Calculated properties

We ran MACE-MPA-0 (machine-learned potential) on Ba3Lu4O9 (R-3) and found that its bulk modulus is 112 GPa.

We ran DFT-HSE06 on Li2AcBSe3S (Cm) and found that its E_f is -1.4 eV per atom.